DFT results

At the r2SCAN+D4 level, Ca3Zn2Cd2 (Immm) (remark: doubtful: it includes the strain energy of another functional's geometry) shows a formation energy referenced to the Immm phases of Ca3Zn4 and Ca3Cd4 of -1.371 meV atom⁻¹.